DFT results

At the transition-state theory on optB88-vdW//r2SCAN+rVV10 level, tris(dimethylamino)silane adsorbed on methylated amorphous SiO2 (a model of SiOCH), with 2.8 Si-CH3 and 1.4 OH per nm² (1.45 nm² cell, gas at 10 Pa) (remark: not checked against measurements; one patch of a glass that a learned potential made; the slab may have a lower form) shows a common logarithm of the fraction of sites occupied by the intact molecule at equilibrium at 250 °C, disregarding reactions of -5.0.

According to transition-state theory on rev-vdW-DF2//r2SCAN+rVV10, tricarbonyl(trimethylenemethane)ruthenium adsorbed on a full inhibitor layer of butanethiol (bound by BuSH → C4H9* + S* + ½ H2; 2.7 per nm²) on bare W(110) (1.48 nm² cell, gas at 10 Pa) (remark: not checked against measurements; with estimated vibrations) has a common logarithm of the fraction of sites occupied by the intact molecule at equilibrium at 250 °C, disregarding reactions of -9.6.